compound & space group & system & method & remark & result \\
\hline
CsBH$_{4}$(001) slab & F$\bar{4}$3m & film 10.8 angstroms in thickness & GW (G0W0 from r2SCAN) & doubtful & calculated smallest direct gap 8.913 eV \\
Ta$_{2}$RuAl$_{3}$(10$\bar{1}$0) slab & P6$_{3}$/mmc & film 4.4 angstroms in thickness & r2SCAN & - & mean distance to the nearest neighbour 2.492 Å; distance between the film's outermost nuclei 2.927 Å; shortest distance between two atoms 2.475 Å \\